Computed values

1. zinc-blende gallium phosphide, N_P–S_P, q = +1: r2SCAN Bader atomic charge at a single Ga site (distance to defect centre: 1.3 Å) 1.04 e, mean Bader charge on 2 Ga atoms at 2.8 Å from the defect centre 0.97 e, mean Bader charge on 2 Ga atoms at 3.1 Å from the defect centre 0.86 e, mean Bader charge on 2 P atoms at 3.2 Å from the defect centre -0.80 e, mean Bader charge on 2 P atoms at 3.3 Å from the defect centre -0.80 e, Bader atomic charge at a single Ga site (distance to defect centre: 3.8 Å) 0.96 e
2. AlN (space group P63mc), P on N's site at the threading mixed (a+c) dislocation, Burgers vector 1/3⟨11-23⟩, line along [0001], glide plane (1-100), lowest core structure found, one defect per 10.0 Å of line: HSE06 on r2SCAN geometries (remark: not checked against measurements) equilibrium charge state q at the dislocation core for E_F = E_VBM + E_g/2 0.00 e, equilibrium charge state q in the bulk for E_F = E_VBM + E_g/2 0.00 e, Fermi level above the bulk VBM at which the defect at the core changes between charge states +2 and 0 2.55 eV, Fermi level above the bulk VBM at which the defect at the core changes between charge states 0 and -1 3.21 eV, Fermi level above the bulk VBM at which the defect at the core changes between charge states -1 and -2 3.42 eV, (+2/+1) transition level above the bulk valence band maximum for the defect in bulk material 0.08 eV
3. α-cristobalite SiO2(101) surface with 2.4 trimethylsiloxy and 2.4 OH groups per nm², band of the antisymmetric C-H stretch of CH3 bonded to Si (5 modes per cell) at the reacting site after the step O-H* + HfCl4 → O-HfCl3* + HCl, simulation cell of 1.6 nm²: r2SCAN+rVV10 (remark: such values missed their lab check in r2SCAN+rVV10; one of several forms of this termination; the product may have lower forms) intensity-weighted mean harmonic frequency 3109 1/cm, anharmonic wavenumber ν̃_anh (Morse approximation) 2983 1/cm, ω_harm (D in place of H) 2298 1/cm
4. molybdenum phosphide (space group #187), La_Mo, Δμ_i ≤ 0 and vacancy E_f ≥ 0 as the only bounds on the rich limits, no limits from other compounds: r2SCAN (remark: not checked against measurements) solution energy of La under Mo-rich conditions, relative to bulk La 2.77 eV, solution energy of La under P-rich conditions, relative to bulk La 1.35 eV
5. unsupported (001) nanosheet comprising 6 cationic layers of m-Hf0.5Zr0.5O2 (P21/c), Hf and Zr in alternate planes, 2×1 cell, bare, doped with 1 Ce for Hf per 53 Å² cell, dopants in the outermost cation layer at the face with the lower vacuum level before doping: r2SCAN+rVV10 (remark: not checked against measurements) E_sol(Ce) per Ce, fluorite CeO2 absorbed, monoclinic HfO2 expelled -0.368 eV per Ce, doping-induced change in the work function difference between faces (initially higher vacuum-level face minus initially lower) 0.63 eV
6. ruthenium monosilicide (space group #221), Ge_Ru: PBEsol on r2SCAN geometries (remark: not checked against measurements; may not be converged with the cell's size) dissolution energy of Ge with elemental bulk Ge and Ru as reference states 4.65 eV
7. MgF2(110), reaction Mg(OH)* + F* + H2O(g) → Mg(OH)2* + HF(g) at a top Mg atom (originally bonded to 5 F), 1.58 nm² cell: ωB97M-V//r2SCAN+rVV10 (remark: not checked against measurements) reaction energy ΔE for taking up the ligand 0.57 eV
8. N2 molecule at an interstitial site in amorphous InGaZnO with an In:Ga:Zn ratio of 4:2:3, averaged over sites bordering voids: DD-PBE0 (remark: a learned potential made the glass; not checked against measurements; a lower hop is often missed; one hop doesn't show how mobile it is) lowest single-hop migration barrier of N2 in charge state 0 1.92 eV
9. a-InGaZnO (In:Ga:Zn = 5:1:6), Zn atom (neighbours O at 1.94, 1.98 and 2.01 Å; H at 1.71 Å; nearest metal Zn at 3.01 Å; 1.71 Å from the defect) at an O vacancy holding two H (charge +2; as one H on metal and a hydroxyl; the missing O was bonded to 4 Zn; nearest metals Zn at 1.9 Å, Zn at 1.9 Å, Zn at 2.0 Å, Zn at 2.0 Å and Ga at 3.6 Å): HSE06 ΔSCF on r2SCAN geometries (remark: not checked against measurements; a learned potential made the glass; without the cell's charged background, about 0.2 eV higher per unit of positive charge) zinc 2p core-level binding energy minus its mean value in the film without defects 0.40 eV
10. monoclinic zirconia (space group #14), S_O, charge +1, spin 1/2, on the O site with 3 Zr at a mean 2.09 Å, about C1 symmetry, nucleus: O with 4 Zr at 2.14 to 2.33 Å, 2.95 Å from the atom with the most spin: DD-PBE0 on HSE06 geometries (remark: this charge is never the stable one) ¹⁷O A_iso -5.99 MHz, anisotropic ¹⁷O hyperfine coupling constant b (A∥ = a + 2b) -2.24 MHz, C_Q(¹⁷O) -0.81 MHz, spin-up minus spin-down electron count in the atom's Voronoi cell 0.013 electrons
11. B4 zinc oxide, As_O, total magnetic moment 1 μB for q = 0 and 0 μB for q = -1: HSE06 + one-dimensional multiphonon theory (remark: from an extrapolated curve; other routes probably dominate; such values missed their lab check badly, and real capture can be far faster) hole capture cross-section σ_p at 300 K via direct multiphonon emission, defect charge q = -1 before capture 3.1e-21 cm², hole capture cross-section σ_p at 150 K via direct multiphonon emission, defect charge q = -1 before capture 2.3e-22 cm², hole capture cross-section σ_p at 450 K via direct multiphonon emission, defect charge q = -1 before capture 4.2e-20 cm², hole capture coefficient C_p at 300 K by direct multiphonon capture, initial charge state -1 2.8e-14 cm³/s, activation energy of the hole capture cross section near 300 K for charge state -1 0.15 eV
12. clean rutile SnO2(110) slab, ordered monolayer of the thiol C12H23F3S (R-SH → RS* + H*, R = 12,12,12-trifluorododecyl, H* on a surface anion), grafting density 2.33 molecules/nm², 1 per simulation cell: rev-vdW-DF2 (remark: sensitive to the slab's thickness) number of tail bonds in the gauche conformation 0 per cell, mean number of surface anchoring bonds 1 per molecule, d(S_mol–Sn_surf) 2.50 Å
13. Ir substituting for Ti in amorphous Ti42C17N41, mean value over the sites sampled: RPBE on r2SCAN geometries (remark: not checked against measurements; a learned potential made the glass; only 2 sites gave a value; sites were chosen for an easy hop of the host's atom) attractive interaction energy with a neighbouring Ti vacancy (negative if repulsive) -0.66 eV, vacancy-assisted diffusion activation energy measured from the Ti self-diffusion value (difference of migration barriers, less the binding to the vacancy) -0.04 eV
14. bare cubic TaN(100), distorted, Si atom (bonded to 4 Cl, and to Ta of the surface) of intact adsorbed SiCl4, coverage 0.65 per nm²: r2SCAN ΔSCF on r2SCAN+rVV10 geometries (remark: not checked against measurements; the thin slab distorts; the surface is metastable, as it has a lower form; partly dissociated, with a bond stretched by over 18%; the slab is probably too thin, so it may be 0.4 eV off; at best metastable, as a reacted form is lower) Si 2p3/2 BE shift from Si with 4 bonded Cl neighbors in SiCl4 vapor (WF of the adsorbate-free surface added) -5.07 eV, silicon 2p3/2 chemical shift (initial-state part, relative to silicon bonded to 4 Cl in SiCl4 vapour, after adding the work function of the surface without adsorbates) -1.89 eV, final-state (FS) term of the Si 2p3/2 CLS (ref. Si bound to 4 Cl in SiCl4 gas, adsorbate-free surface WF added) -3.18 eV
15. gaseous GeFCl3, name: trichlorofluorogermane: binary-encounter-Bethe (BEB) theory on G0W0 levels//ωB97X-D3(BJ) (remark: this method missed its lab check) maximum total ionisation cross section by electron impact 13.1 Å²
16. wurtzite AlN with 2.08% Ca on the cation sublattice and 2.08% O on the anion sublattice, σ = 0, Al47CaN47O SQS (one configuration), homogeneous P reversal, wurtzite → h-BN-like → inverted wurtzite: r2SCAN+rVV10 average anion displacement during polarization switching, measured against the cations 1.171 Å, effective anion charge averaged over the switching path -2.95 e